First-principles data

r2SCAN on HSE06 geometries predicts that Ga on C's site in C [Fd-3m] (charge 0, spin 1/2, about C3v symmetry, nucleus: Ga with 4 C at 1.78 to 1.86 Å, part of the defect, 1.86 Å from the atom with the most spin) (remark: the isotropic part lacks core polarization; in a test radical the isotropic part was over 25% off the all-electron value) has an isotropic hyperfine parameter a(⁶⁹Ga) of -109 MHz and an anisotropic part (A∥ − a_iso)/2 of the ⁶⁹Ga hyperfine interaction of 63.9 MHz.
r2SCAN on HSE06 geometries predicts that Ga_Mg–Ga_Mg in periclase (magnesium monoxide) (charge +1, spin 1/2, about C2v symmetry, nucleus: Ga with 6 O at 2.03 to 2.04 Å, part of the defect, 3.07 Å from the atom with the most spin) (remark: this charge is never the stable one; the isotropic part lacks core polarization; in a test radical the isotropic part was over 25% off the all-electron value) has an isotropic hyperfine parameter a(⁶⁹Ga) of 169 MHz and an anisotropic part (A∥ − a_iso)/2 of the ⁶⁹Ga hyperfine interaction of -0.10 MHz.
r2SCAN on HSE06 geometries predicts that P_N–Li_Ga in wurtzite gallium mononitride (charge -1, spin 1/2, about C3v symmetry, nucleus: Ga with 4 N at 1.94 to 1.95 Å, 4.72 Å from the atom with the most spin, mean of 6 alike) (remark: the isotropic part lacks core polarization; in a test radical the isotropic part was over 25% off the all-electron value) has an isotropic hyperfine parameter a(⁶⁹Ga) of -5.21 MHz and an anisotropic part (A∥ − a_iso)/2 of the ⁶⁹Ga hyperfine interaction of 0.68 MHz.
DD-PBE0 on HSE06 geometries gives Si_Ga–Be_Ga in beta-gallium sesquioxide (charge +1, spin 1/2, on the Ga site with 4 O at a mean 1.84 Å and the Ga site with 4 O at a mean 1.84 Å, about Cs symmetry, nucleus: Ga with 4 O at 1.83 to 1.89 Å, 4.37 Å from the atom with the most spin) (remark: the isotropic part lacks core polarization) an isotropic hyperfine parameter a(⁶⁹Ga) of -2.75 MHz and an anisotropic part (A∥ − a_iso)/2 of the ⁶⁹Ga hyperfine interaction of 0.20 MHz.
DD-PBE0 on HSE06 geometries gives Vac_O–Ga_Al in corundum (aluminum(III) oxide) (charge +1, spin 1/2, about C1 symmetry, nucleus: Ga with 5 O at 1.90 to 2.06 Å, part of the defect and with the most spin) (remark: this charge is never the stable one; the isotropic part lacks core polarization) an isotropic hyperfine parameter a(⁶⁹Ga) of 1280 MHz and an anisotropic part (A∥ − a_iso)/2 of the ⁶⁹Ga hyperfine interaction of 57.1 MHz.
PBEsol on HSE06 geometries predicts that Mn_i–Ga_Si in diamond cubic elemental silicon (charge 0, spin 2, about Cs symmetry, nucleus: Ga with 4 Si at 2.34 to 2.47 Å and 1 Mn at 2.49 Å, part of the defect, 2.49 Å from the atom with the most spin) (remark: the isotropic part lacks core polarization) has an isotropic hyperfine parameter a(⁶⁹Ga) of -12.5 MHz and an anisotropic part (A∥ − a_iso)/2 of the ⁶⁹Ga hyperfine interaction of -3.70 MHz.
r2SCAN on HSE06 geometries predicts that Ga on Zr's site in monoclinic ZrO2 [P21/c] (charge +2, spin 3/2, about C1 symmetry, nucleus: Ga with 5 O at 1.87 to 2.17 Å, part of the defect, 2.17 Å from the atom with the most spin) (remark: a lower, rearranged state exists; the isotropic part lacks core polarization; in a test radical the isotropic part was over 25% off the all-electron value) has an isotropic hyperfine parameter a(⁶⁹Ga) of -35.0 MHz and an anisotropic part (A∥ − a_iso)/2 of the ⁶⁹Ga hyperfine interaction of 0.44 MHz.
DD-PBE0 on HSE06 geometries predicts that a Zr_Ga center in cubic gallium monoarsenide (charge 0, spin 1/2, about D2 symmetry, nucleus: Ga with 4 As at 2.44 to 2.46 Å, 4.05 Å from the atom with the most spin, mean of 4 alike) (remark: the isotropic part lacks core polarization) has an isotropic hyperfine parameter a(⁶⁹Ga) of 124 MHz and an anisotropic part (A∥ − a_iso)/2 of the ⁶⁹Ga hyperfine interaction of 2.22 MHz.
DD-PBE0 on HSE06 geometries gives Li on Zn's site next to Zn on Ga's site in InGaZnO4 [P2/m] (Ga and Zn ordered in rows, charge -1, spin 1/2, about C1 symmetry, nucleus: Ga with 4 O at 1.83 to 1.88 Å, 2.65 Å from the atom with the most spin) (remark: the isotropic part lacks core polarization) an isotropic hyperfine parameter a(⁶⁹Ga) of -38.6 MHz and an anisotropic part (A∥ − a_iso)/2 of the ⁶⁹Ga hyperfine interaction of 0.29 MHz.
DFT-HSE06 predicts that H_i–Te_P in zinc-blende gallium monophosphide (charge +1, spin 1/2, about Cs symmetry, nucleus: Ga with 3 P at 2.32 to 2.36 Å, 1 H at 2.61 Å and 1 Te at 2.66 Å, 3.69 Å from the atom with the most spin) (remark: this charge is never the stable one; the isotropic part lacks core polarization) has an isotropic hyperfine parameter a(⁶⁹Ga) of 324 MHz and an anisotropic part (A∥ − a_iso)/2 of the ⁶⁹Ga hyperfine interaction of 11.2 MHz.
DFT-HSE06 predicts that C on N's site next to Ga on Al's site in wurtzite AlN [P63mc] (charge +1, spin 1, about C1 symmetry, nucleus: Ga with 3 N at 1.90 to 1.94 Å and 1 C at 2.00 Å, part of the defect, 2.0 Å from the atom with the most spin) (remark: the isotropic part lacks core polarization) has an isotropic hyperfine parameter a(⁶⁹Ga) of -81.0 MHz and an anisotropic part (A∥ − a_iso)/2 of the ⁶⁹Ga hyperfine interaction of 10.5 MHz.